DFT results

Task: estimate the DFT-r2SCAN result for CaBiF7 (No. 18).
Answer: formation enthalpy -2.76 eV/atom

Task: estimate the r²SCAN+U result for Ba3FeO5 (Ibam).
Answer: formation enthalpy -2.51 eV/atom

Q: What does r²SCAN+rVV10 give for Gd2ZnSb4 (No. 115)?
A: The highest magnetic moment on any atom is 7.09 Bohr magnetons, the saturation magnetization is 0.00 T, the Fermi-level spin polarization magnitude is 0.0 % and the energy gain of the FM state over the most stable alternative spin configuration is -6 meV per magnetic atom.

Task: estimate the r²SCAN+D4 with independent particles and HSE06's gap result for LuSBr (No. 59) (gap: HSE06, wavelength: 589, thickness: 500).
Answer: IPA optical dielectric constant 4.46